Calculated properties

1. Ar impurity at the Sigma 3 (111) symmetric tilt boundary about [1-10] in bcc Mo, one solute atom per 0.69 nm²: DFT (PBEsol) (remark: the same calculation in r2SCAN missed its lab check) solute binding energy at the most stable site relative to a substitutional site in bulk Mo, negative if bound -1.61 eV
2. Al at the coincidence-site interface formed by joining Mo(110) to Ti(0001), one solute atom per 1.05 nm², matched at 15:14 surface cells, rotated by 0.4°, Ti strained by 1.4% and -0.6%: DFT (PBEsol) (remark: not checked against measurements; an idealized interface, with no sites tried inside the Ti; the partner has distorted; a lower, rearranged form isn't counted; may depend strongly on the coverage) solute binding energy at the most stable site relative to a substitutional site in bulk Mo, negative if bound -0.76 eV
3. Ga at the Mo(110)/TiN(001) coincidence interface, substituting on the most compressed Mo site, one solute atom per 0.84 nm², matched at 12:10 surface cells, rotated by 26.2°, TiN strained by -1.9% and -4.1%: r2SCAN meta-GGA (remark: not checked against measurements; an idealized interface, with no sites tried inside the TiN) segregation energy relative to a substitutional site in bulk Mo (negative = favorable segregation) -0.15 eV